DFT results

Compound & Space group & Method & Result \\
\hline
monoclinic TlPdTe & C2/m & r2SCAN+rVV10 & band center ε_5s − E_F of occupied Te states -11.53 eV; electron occupation of the 5p subshell per tellurium atom 4.2; band center ε_5p − E_F of occupied Te states -3.02 eV \\
La4CBiTe & Cmcm & r2SCAN+rVV10 & band center ε_5p − E_F of occupied Te states -4.05 eV \\
rhombohedral Ge2VSe4 & R-3m & r2SCAN+rVV10 & band center ε_4p − E_F of occupied Se states -3.19 eV \\
trigonal Ba3In2SnBi6 & P-3m1 & r2SCAN+rVV10 & band center ε_5s − E_F of occupied Sn states -6.89 eV; electron occupation of the 5p subshell per tin atom 2.4; electron occupation of the 6s subshell per bismuth atom 1.8; band center ε_6s − E_F of occupied Bi states -10.77 eV; electron occupation of the 6p subshell per bismuth atom 3.6; band center ε_6p − E_F of occupied Bi states -2.32 eV \\